Computed values

HSE06 with spin–orbit coupling predicts that electrons in silver bismuth tungstate (AgBiW2O8) in C2/m, no. 12 has a Seebeck coefficient (1e+18 cm⁻³ doping, 600 K) of -652 uV/K, a Seebeck coefficient (1e+19 cm⁻³ doping, 600 K) of -454 uV/K, a Seebeck coefficient (1e+20 cm⁻³ doping, 600 K) of -258 uV/K and a Seebeck coefficient (1e+21 cm⁻³ doping, 600 K) of -85 uV/K. r2SCAN gives lanthanum(III) selenite (La2(SeO3)3) in Pnma, no. 62 (temperature: 300 K) a phonon frequency below which 50% of the heat is carried for a grain size of 100 nm of 44 cm^-1 and a phonon frequency below which 90% of the heat is carried for a grain size of 100 nm of 207 cm^-1. r2SCAN+U and HSE06 gives chromium orthoniobate (CrNbO4) in I4_1md, no. 109 an ε∞ of 5.39, an ionic contribution to the dielectric constant of 47.0, an optical index n of 2.32, a n_max − n_min of 0.101, a sub-gap reflectivity R of 0.158 and a high-frequency polarizability α∞ of 9.28 Å³ per formula unit. r2SCAN+U gives CoGa(BO3)2 in R-3, no. 148 a formation energy from the elements of -2.15 eV atom⁻¹.